DFT results

With GGA-PBE, we obtain for γ-N4Si3 [Fd-3m] (remark: doubtful: it includes the strain energy of another functional's geometry) an energy relative to the I-43d phase of 45.06 meV/atom.